Al$_4$CoRh$_3$ (P4/mmm), neutral rhodium on the aluminum site ($\mathrm{Rh_{Al}}$) (8-fold site), 32-atom cell / PBEsol+DMFT / largest lasting moment of a d shell in the paramagnet 0.349 μB / largest instantaneous moment of a d shell 1.352 μB
Co$_8$Cr (I4/mmm), substitutional aluminum impurity at the cobalt site ($\mathrm{Al_{Co}}$) (next to 11 Co and 1 Cr), 1 in 24 / PBEsol+DMFT / largest lasting moment of a d shell in the paramagnet 1.127 μB / largest instantaneous moment of a d shell 2.475 μB
Fe$_3$Ge (Pm$\bar{3}$m), substitutional silicon impurity at the iron site ($\mathrm{Si_{Fe}}$), 1 in 24 / PBEsol+DMFT / largest lasting moment of a d shell in the paramagnet 2.217 μB / largest instantaneous moment of a d shell 2.526 μB
W$_5$Nb$_2$ (R$\bar{3}$m) / PBEsol+DMFT / largest lasting moment of a d shell in the paramagnet 0.023 μB / largest instantaneous moment of a d shell 1.702 μB / mass enhancement of the quasiparticles 1.021
hexagonal NiSrO$_3$ / PBEsol+DMFT / largest lasting moment of a d shell in the paramagnet 0.043 μB / largest instantaneous moment of a d shell 1.180 μB
PdPbO$_2$ (Imma) / PBEsol+DMFT / largest lasting moment of a d shell in the paramagnet 0.025 μB / largest instantaneous moment of a d shell 0.873 μB
MoVP$_2$ (P$\bar{3}$m1) / PBEsol+DMFT / largest lasting moment of a d shell in the paramagnet 0.148 μB / largest instantaneous moment of a d shell 1.843 μB / mass enhancement of the quasiparticles 1.192
Co3C2Se2O10 (C2/m) / PBEsol+DMFT / largest lasting moment of a d shell in the paramagnet 2.885 μB / largest instantaneous moment of a d shell 2.906 μB
Mo$_2$VS$_4$ (P$\bar{1}$), substitutional chromium impurity at the vanadium site ($\mathrm{Cr_{V}}$), 1 in 4 / PBEsol+DMFT / largest lasting moment of a d shell in the paramagnet 3.102 μB / largest instantaneous moment of a d shell 3.385 μB
MnMgSi(100) surface (P4/nmm), 5.7 Å film / PBEsol+DMFT / largest lasting moment of a d shell in the paramagnet 2.823 μB / largest instantaneous moment of a d shell 3.116 μB
MnLaNP (P4/nmm), substitutional barium impurity at the lanthanum site ($\mathrm{Ba_{La}}$), 1 in 8 / PBEsol+DMFT / largest lasting moment of a d shell in the paramagnet 1.205 μB / largest instantaneous moment of a d shell 2.192 μB
FeC$_6$N$_6$H$_8$O$_2$ (C2/m) / PBEsol+DMFT / largest lasting moment of a d shell in the paramagnet 3.809 μB / largest instantaneous moment of a d shell 3.841 μB
Cu$_3$NiCo$_2$ (P3m1) / PBEsol+DMFT / largest lasting moment of a d shell in the paramagnet 0.968 μB / largest instantaneous moment of a d shell 1.647 μB / mass enhancement of the quasiparticles 2.454
Co$_3$Fe$_5$B$_8$ (Pmm2) / PBEsol+DMFT / largest lasting moment of a d shell in the paramagnet 0.746 μB / largest instantaneous moment of a d shell 1.821 μB
hexagonal NiBaO3 (No. 186), W dopant on a Ni site (WNi), substituted fraction x = 1/6 / PBEsol+DMFT / largest lasting moment of a d shell in the paramagnet 1.754 μB / largest instantaneous moment of a d shell 1.844 μB
Ta4Au, (001) film, about 11 Å thick ({110} on the underlying cubic axes), with V for the outermost Ta / PBEsol+DMFT / largest lasting moment of a d shell in the paramagnet 1.039 μB / largest instantaneous moment of a d shell 2.201 μB / mass enhancement of the quasiparticles 1.797